DFT results

Compound & Symmetry & System & Method & Result \\
\hline
Sn$_3$Ge$_3$N$_8$ & R$\bar{3}$m, #166 & (0001)-plane biaxial strain: +1.5% & DFT (PBEsol) & strain normal to the (0001) plane -0.608 % \\
NbAl & C2/m, #12 & - & DFT (PBEsol) & volume 16.6 Å³/atom \\